Calculated properties

We ran r²SCAN on Al$_3$AuRu$_2$ in No. 65 and found that its formation energy from the elements is -0.7 eV per atom.
When Mo2Co3Cu in P-6m2 is calculated with r2SCAN-L (remark: doubtful: it includes the strain energy of another functional's geometry), the formation energy from the elements is 0.3 eV per atom.
When TiNiGe in Pnma is calculated with GGA-PBEsol, the formation energy from the elements is -0.7 eV per atom.
When InCu$_5$ in No. 12 is calculated with r²SCAN, the formation energy from the elements is 0.0 eV per atom.
When Ga$_3$AlN$_3$As in No. 8 is calculated with SevenNet-0 (machine-learned potential), the formation energy from the elements is -0.3 eV per atom.
When Rh$_2$LaBaGe$_2$ in No. 99 is calculated with r²SCAN, the formation energy from the elements is -0.8 eV per atom.
When In$_3$B$_2$P$_3$As$_2$ in No. 44 is calculated with r2SCAN+rVV10, the formation energy from the elements is 0.0 eV per atom.
We ran DFT-LDA on TeSbBr in No. 156 and found that its formation energy from the elements is -0.5 eV per atom.
When Ga$_2$InP$_3$ in No. 20 is calculated with r²SCAN, the formation energy from the elements is -0.5 eV per atom.
We ran r²SCAN on Zn$_2$La$_2$I in No. 187 and found that its formation energy from the elements is -0.8 eV per atom.
We ran r²SCAN on Pb$_2$SSe$_2$Te in No. 156 (remark: doubtful: it includes the strain energy of another functional's geometry) and found that its formation energy from the elements is -0.2 eV per atom.
When Ni$_2$YGe in No. 166 is calculated with SevenNet-l3i5 (machine-learned potential), the formation energy from the elements is -0.6 eV per atom.
When ordered In$_{0.5}$Ga$_{0.5}$Sb in No. 8 is calculated with r²SCAN, the formation energy from the elements is -0.2 eV per atom.
Measurements on SiO2 (phase not stated) find a formation enthalpy of -3.147 eV/atom (298 K). We ran RPA@r2SCAN on SiO$_2$ in No. 12 and found that its formation energy from the elements is -2.9 eV per atom.
We ran r²SCAN on BeAg2SnTe4 in I-42m and found that its formation energy from the elements is -0.2 eV per atom.
When KGaSSe in C2/m is calculated with r²SCAN (remark: doubtful: it includes the strain energy of another functional's geometry), the formation energy from the elements is -1.0 eV per atom.
We ran SevenNet-l3i5 (machine-learned potential) on BAl$_3$P$_3$As in No. 156 and found that its formation energy from the elements is -0.3 eV per atom.
When Rb$_2$TeBr$_4$I$_2$ in No. 87 is calculated with GGA-PBEsol, the formation energy from the elements is -1.1 eV per atom.
When AuBaGe in No. 194 is calculated with OFR2 (remark: doubtful: it includes the strain energy of another functional's geometry), the formation energy from the elements is -0.7 eV per atom.
We ran SCAN on GeSc$_2$SeTe$_3$ in No. 160 (remark: doubtful: it includes the strain energy of another functional's geometry) and found that its formation energy from the elements is -1.0 eV per atom.
When HfZrNb2Ge2 in I4mm is calculated with PET-MAD-S 1.6 (machine-learned potential), the formation energy from the elements is -0.7 eV per atom.
We ran SevenNet-l3i5+D3(BJ) (machine-learned potential) on MgCdGe2P3As in P1 and found that its formation energy from the elements is -0.2 eV per atom.
When Ga$_2$BaSe$_4$ in No. 66 is calculated with r2SCAN+D4, the formation energy from the elements is -1.3 eV per atom.
We ran PET-OMat-S (machine-learned potential) on TaMoRu4Rh2 in P4/mmm and found that its formation energy from the elements is -0.2 eV per atom.
We ran HSE on Al$_4$CdP$_4$Se in No. 160 and found that its formation energy from the elements is -0.7 eV per atom.
We ran PBEsol+SOC on K$_3$ClBr$_2$ in No. 164 and found that its formation energy from the elements is -1.9 eV per atom.
When Pt5Sn in P-62m is calculated with r2SCAN+D3(BJ), the formation energy from the elements is -0.2 eV per atom.
When Pd$_2$V$_3$ in No. 139 is calculated with HSE (remark: doubtful: it includes the strain energy of another functional's geometry), the formation energy from the elements is -0.3 eV per atom.
We ran PBEsol+D3(BJ) on SnCdLi$_2$S$_4$ in No. 121 and found that its formation energy from the elements is -1.0 eV per atom.
When Pt$_2$Mn in No. 71 is calculated with DFT-LDA (remark: not the ground state; doubtful: it includes the strain energy of another functional's geometry), the formation energy from the elements is 0.0 eV per atom.
We ran PET-OMAD-S+D3(BJ) (machine-learned potential) on InAlSc$_2$YN$_5$ in No. 8 and found that its formation energy from the elements is -1.5 eV per atom.
We ran TM on ordered Mg$_{0.8}$Cd$_{0.2}$S in No. 160 and found that its formation energy from the elements is -1.3 eV per atom.